orthorhombic RhNiPt2Al4 (space group Imm2) by r2SCAN => volumetric mass density 10.15 g/cm^3, mean nearest-neighbour (NN) spacing 2.567 Å, a-axis lattice constant 5.934 Å, b 5.964 Å, c-axis lattice parameter 12.20 Å, average distance from the Pt site to its first coordination shell 2.677 Å
trigonal Ni2In3 (space group P-3m1) by SG4 => computed bandgap energy 0.00 eV
rhombohedral MgGa2GeO6 (space group R3) by HSE06+BSE => reflectance (589 nm) 11.17 %, refractive index at 589 nm 2.004
MnAlGe (space group Pmmn), spins 90° spiral by HSE06 => magnetization M 0.00 μB/atom [experimental value: MnAlGe (Cu2Sb type, P4/nmm): saturation moment per atom = 0.567 μB]
tetragonal Li3In (space group I4/mmm) by HSE12s => mean density of states in a window of roughly ±0.2 eV centred on E_F 0.362 states/eV per atom, average Fermi velocity 9.397 10⁵ m/s, shear modulus (VRH average) 14.64 GPa, isotropic Young's modulus in the Voigt–Reuss–Hill (VRH) scheme 36.72 GPa, ν (Hill average) 0.254, longitudinal wave speed c_L in a polycrystal 3.821 km s⁻¹
ilmenite-type LiNbO3 (space group R-3) by mBEEF => orientationally averaged effective hole mass (harmonic average) 1.835 m₀
rhombohedral PdAg6 (space group R-3m), at 10 gigapascals by OFR2 => computed bandgap energy 0.00 eV
triclinic C36H30Se6 (space group P-1) by HSE06+D3 => volumetric mass density 1.884 g/cm^3, mean nearest-neighbour (NN) spacing 1.222 Å, a-axis lattice constant 5.263 Å, b 8.440 Å, c-axis lattice parameter 19.19 Å, average distance from the Se site to its 2 nearest neighbors 1.922 Å
hexagonal Zr2SiC (space group P6_3/mmc) by PBEsol => ΔH_f -0.87 eV per atom
orthorhombic La3FeO6 (space group Cmc2_1), in the ferromagnetic phase by optB88-vdW (remark: doubtful: it includes the strain energy of another functional's geometry) => ΔH_f -3.27 eV per atom
tetragonal MnAg3 (space group I4/mmm) by MACE-MPA-0 (machine-learned potential) (remark: not the ground state) => second-order elastic constant C44 49.65 GPa, ν (Hill average) 0.346, longitudinal wave speed c_L in a polycrystal 3.768 km s⁻¹, transverse sound velocity v_t of the polycrystalline aggregate 1.829 km s⁻¹, Θ_D (elastic) 236.2 K
RbKBa2Sb2 (space group P-6m2) by MN12-SX => computed bandgap energy 0.90 eV